Simulation summary

Q: What does PBEsol give for Ca2GeSe4 (Ama2) (remark: doubtful)?
A: The reciprocal of the direction-averaged inverse hole effective mass is 0.943 m_0.

Task: estimate the HSE06+BSE result for Ca3PbF8 (Pm-3m).
Answer: lowest direct exciton binding energy 1.438 eV, first bright exciton energy E_X 5.644 eV and refractive index at λ = 589 nm from the Bethe–Salpeter equation 1.684